formula; space group; system; functional; electron affinity [eV]
vacancy-ordered double perovskite Rb2PdBr6; Fm-3m; (110) surface, 7.3 Å film; DFT (PBEsol); 5.50
Sr₂ZnPAs; Cmc2₁, orthorhombic; (110) surface plane, 8.2 Å film; optB88-vdW; 2.30
Bi₂InO₄F; C2/m, monoclinic; (010) surface plane, 6.8 Å film; hybrid DFT (HSE06); 3.39
Sr₂YSbO₆; R-3, rhombohedral; (11-20) surface plane, 8.8 Å film; HISS; 2.47
Hf₂Zr₃Se₇Te₃; Cm, monoclinic; 2D slab, 1 layer; DFT (r2SCAN); 4.98
NaO₂Cl; C2/c, monoclinic; (100) surface plane, 5.8 Å film; TASK; 0.91
Ga3Al3Sb2PAs3; Cm; (010) surface, 6.1 Å film; DFT (r2SCAN); 4.83
FePb₂C₆N₆; P-3, trigonal; 2D slab, 2 layers; HISS; 0.66